{"formula": "AlO3Sn", "sg": "P-31m", "case": "T = 600 K", "xc": "r²SCAN", "frequency below which heat is carried in 100 nm grains (50%) [cm-1]": 84, "frequency below which heat is carried in 100 nm grains (90%) [cm-1]": 330}
{"formula": "MnO8P2Sn", "sg": "P21/m", "case": "T = 300 K", "xc": "r²SCAN+U", "frequency below which heat is carried in 100 nm grains (50%) [cm-1]": 70, "frequency below which heat is carried in 100 nm grains (90%) [cm-1]": 169}
{"formula": "BiTe3Y", "sg": "P21/m", "case": "T = 300 K", "xc": "r²SCAN+rVV10", "frequency below which heat is carried in 100 nm grains (50%) [cm-1]": 30, "frequency below which heat is carried in 100 nm grains (90%) [cm-1]": 99}
{"formula": "I2Te2Th", "sg": "C2/m", "case": "T = 600 K", "xc": "r²SCAN+rVV10", "frequency below which heat is carried in 100 nm grains (50%) [cm-1]": 22, "frequency below which heat is carried in 100 nm grains (90%) [cm-1]": 69}
{"formula": "Al2AuCuO4", "sg": "P-6m2", "case": "T = 600 K", "xc": "r²SCAN", "frequency below which heat is carried in 100 nm grains (50%) [cm-1]": 220, "frequency below which heat is carried in 100 nm grains (90%) [cm-1]": 438}
{"formula": "Br3FeTl", "sg": "Pnma", "case": "T = 300 K", "xc": "r²SCAN+U+rVV10", "frequency below which heat is carried in 100 nm grains (50%) [cm-1]": 27, "frequency below which heat is carried in 100 nm grains (90%) [cm-1]": 107}
{"formula": "CoNbO8Sr4", "sg": "Cmmm", "case": "T = 300 K", "xc": "r²SCAN+U", "frequency below which heat is carried in 100 nm grains (50%) [cm-1]": 93, "frequency below which heat is carried in 100 nm grains (90%) [cm-1]": 375}
{"formula": "antimony selenoiodide (SbSeI)", "sg": "Pnma", "case": "T = 300 K", "xc": "r²SCAN+rVV10", "frequency below which heat is carried in 100 nm grains (50%) [cm-1]": 37, "frequency below which heat is carried in 100 nm grains (90%) [cm-1]": 110}
{"formula": "InIr2SbTa2", "sg": "I-42d", "case": "T = 600 K", "xc": "r²SCAN", "frequency below which heat is carried in 100 nm grains (50%) [cm-1]": 81, "frequency below which heat is carried in 100 nm grains (90%) [cm-1]": 138}
{"formula": "AgF6KRb", "sg": "Cm", "case": "T = 300 K", "xc": "r²SCAN", "frequency below which heat is carried in 100 nm grains (50%) [cm-1]": 46, "frequency below which heat is carried in 100 nm grains (90%) [cm-1]": 122}
{"formula": "AsCuGeS", "sg": "R3m", "case": "T = 600 K", "xc": "r²SCAN", "frequency below which heat is carried in 100 nm grains (50%) [cm-1]": 61, "frequency below which heat is carried in 100 nm grains (90%) [cm-1]": 113}
{"formula": "SrMgZnF6", "sg": "P-31c", "case": "at 300 K", "xc": "r²SCAN", "frequency below which heat is carried in 100 nm grains (50%) [cm-1]": 60, "frequency below which heat is carried in 100 nm grains (90%) [cm-1]": 156}
{"formula": "MnPS4", "sg": "C2/m", "case": "at 600 K", "xc": "r²SCAN+rVV10", "frequency below which heat is carried in 100 nm grains (50%) [cm-1]": 108, "frequency below which heat is carried in 100 nm grains (90%) [cm-1]": 239}
{"formula": "C3Ca3CoN3", "sg": "P63/m", "case": "T = 300 K", "xc": "r²SCAN", "frequency below which heat is carried in 100 nm grains (50%) [cm-1]": 71, "frequency below which heat is carried in 100 nm grains (90%) [cm-1]": 199}
{"formula": "NiO6TiY2", "sg": "P21/c", "case": "T = 600 K", "xc": "r²SCAN+U", "frequency below which heat is carried in 100 nm grains (50%) [cm-1]": 77, "frequency below which heat is carried in 100 nm grains (90%) [cm-1]": 271}
{"formula": "MnSnO4", "sg": "I-4m2", "case": "at 300 K", "xc": "r²SCAN+U", "frequency below which heat is carried in 100 nm grains (50%) [cm-1]": 106, "frequency below which heat is carried in 100 nm grains (90%) [cm-1]": 268}
{"formula": "Ca2O6RhSb", "sg": "P21/c", "case": "T = 300 K", "xc": "r²SCAN", "frequency below which heat is carried in 100 nm grains (50%) [cm-1]": 96, "frequency below which heat is carried in 100 nm grains (90%) [cm-1]": 296}
{"formula": "titanium dioxide(B)", "sg": "C2/m", "case": "T = 300 K", "xc": "r²SCAN", "frequency below which heat is carried in 100 nm grains (50%) [cm-1]": 102, "frequency below which heat is carried in 100 nm grains (90%) [cm-1]": 348}
{"formula": "Mg2O6SnV", "sg": "P1", "case": "T = 300 K", "xc": "r²SCAN+U", "frequency below which heat is carried in 100 nm grains (50%) [cm-1]": 102, "frequency below which heat is carried in 100 nm grains (90%) [cm-1]": 302}
{"formula": "AlO6Y3", "sg": "Cmc21", "case": "T = 300 K", "xc": "r²SCAN", "frequency below which heat is carried in 100 nm grains (50%) [cm-1]": 83, "frequency below which heat is carried in 100 nm grains (90%) [cm-1]": 277}
{"formula": "NaScP2S6", "sg": "Fdd2", "case": "at 300 K", "xc": "r²SCAN", "frequency below which heat is carried in 100 nm grains (50%) [cm-1]": 41, "frequency below which heat is carried in 100 nm grains (90%) [cm-1]": 107}
{"formula": "AlCrO4Zn", "sg": "Imma", "case": "T = 600 K", "xc": "r²SCAN+U", "frequency below which heat is carried in 100 nm grains (50%) [cm-1]": 119, "frequency below which heat is carried in 100 nm grains (90%) [cm-1]": 318}
{"formula": "ordered BaSe0.5S0.5", "sg": "Pmmn", "case": "T = 300 K", "xc": "r²SCAN+rVV10", "frequency below which heat is carried in 100 nm grains (50%) [cm-1]": 57, "frequency below which heat is carried in 100 nm grains (90%) [cm-1]": 100}
{"formula": "O6ScY3", "sg": "Cmc21", "case": "T = 600 K", "xc": "r²SCAN", "frequency below which heat is carried in 100 nm grains (50%) [cm-1]": 74, "frequency below which heat is carried in 100 nm grains (90%) [cm-1]": 261}
{"formula": "Ge2MgO6Sr", "sg": "C2/c", "case": "T = 300 K", "xc": "r²SCAN", "frequency below which heat is carried in 100 nm grains (50%) [cm-1]": 79, "frequency below which heat is carried in 100 nm grains (90%) [cm-1]": 271}
{"formula": "V2SiO4", "sg": "Fd-3m", "case": "at 300 K", "xc": "r²SCAN+U", "frequency below which heat is carried in 100 nm grains (50%) [cm-1]": 157, "frequency below which heat is carried in 100 nm grains (90%) [cm-1]": 282}
{"formula": "BaCrF5", "sg": "P212121", "case": "T = 300 K", "xc": "r²SCAN+U", "frequency below which heat is carried in 100 nm grains (50%) [cm-1]": 49, "frequency below which heat is carried in 100 nm grains (90%) [cm-1]": 225}
{"formula": "Y6CrSi2S14", "sg": "P1", "case": "at 600 K", "xc": "r²SCAN", "frequency below which heat is carried in 100 nm grains (50%) [cm-1]": 46, "frequency below which heat is carried in 100 nm grains (90%) [cm-1]": 117}
{"formula": "GaOPSr", "sg": "P63mc", "case": "T = 600 K", "xc": "r²SCAN", "frequency below which heat is carried in 100 nm grains (50%) [cm-1]": 93, "frequency below which heat is carried in 100 nm grains (90%) [cm-1]": 173}
{"formula": "Ca2MgN2", "sg": "P21/c", "case": "at 600 K", "xc": "r²SCAN", "frequency below which heat is carried in 100 nm grains (50%) [cm-1]": 76, "frequency below which heat is carried in 100 nm grains (90%) [cm-1]": 220}
{"formula": "boron monoselenide (BSe)", "sg": "R-3m", "case": "T = 600 K", "xc": "r²SCAN+rVV10", "frequency below which heat is carried in 100 nm grains (50%) [cm-1]": 141, "frequency below which heat is carried in 100 nm grains (90%) [cm-1]": 214}
{"formula": "AlAsSeSi", "sg": "P3m1", "case": "T = 300 K", "xc": "r²SCAN+rVV10", "frequency below which heat is carried in 100 nm grains (50%) [cm-1]": 91, "frequency below which heat is carried in 100 nm grains (90%) [cm-1]": 140}